We ran HSE06 on r2SCAN geometries on an O atom (neighbours Ga at 1.90 Å (which has 4 O), In at 2.08 Å (5 O), In at 2.09 Å (4 O); 3.0 Å from the defect) at an O vacancy (charge +1; the missing O was bonded to 1 In and 2 Ga; nearest metals In at 1.7 Å, Ga at 1.8 Å, Ga at 2.3 Å, Ga at 3.2 Å and Ga at 3.6 Å) in low-density a-InGaZnO₄ model with ρ = 4.75 g·cm⁻³ (remark: a learned potential made the glass; this form is never the stable one in HSE06) and found that its s-channel spin population in the atom's projector augmented-wave sphere is 0.011 electrons and its p spin population ρp inside the atom's PAW sphere is 0.047 electrons.